crystal & space group & system & functional & remark & base-10 logarithm of the number of vacancies per host atom needed to bind half of the nitrogen atoms at 100 °C & base-10 logarithm of the number of vacancies per host atom needed to bind half of the nitrogen atoms at 400 °C & base-10 logarithm of the number of vacancies per host atom needed to bind half of the nitrogen atoms at 800 °C \\
\hline
cubic RuTi intermetallic & Pm$\bar{3}$m, No. 221 & V_Ru–N complex & PBEsol on rescaled r2SCAN geometries & not checked against measurements & -23.4 & -13.1 & -8.4 \\